First-principles data

1. Hf3Zr3B3N2 (Cm, monoclinic): MS-B86bl (remark: doubtful: it includes the strain energy of another functional's geometry) mixing energy relative to Zr6B3N2 and Hf6B3N2 in the C2/m structure 3.013 meV/atom